CoSc$_2$O (cobalt scandium oxide) in R$\bar{3}$m, -1% axial strain in the [0001] direction by r2SCAN meta-GGA => atomic volume 13 Å³ per atom
VMo2O8 in C2/m, on the lattice of TaMo2O8 by r2SCAN meta-GGA => density of states within about 0.4 eV of the Fermi energy 0.186 states/eV per atom, spin polarization P close to the Fermi level 97.63 %, largest local spin magnetic moment μ$_{spin}$ 0.911 Bohr magnetons
ZnTi$_2$O$_4$ (zinc titanium oxide) in Fd$\bar{3}$m, under biaxial strain of +1% in the (111) plane by r2SCAN meta-GGA => a-axis length 8.482 Å, density ρ 4.901 g cm⁻³, mean distance to the closest neighbouring atom 1.987 Å, shortest O nearest-neighbour distance 1.962 Å, maximum distance from O to its first-shell neighbors 2.053 Å, relative change in the (111) interplanar spacing -1.204 %
rubidium tellurate in I4/mmm by DFT (PBEsol) => atomic volume 16 Å³ per atom